First-principles data

When AlP (F-43m) with Cd on 1.56% of the Al sites (3.8×10²⁰ cm⁻³) (periodic array of neutral dopants, at the undoped r2SCAN lattice, site symmetry -43m) is calculated with r2SCAN (remark: not checked against measurements), the mean nearest-neighbor distance of Cd is 2.521 Å, the displacement of Cd from the lattice site is 0.00 Å and the mean nearest-neighbor distance of the replaced atom in the undoped host is 2.372 Å.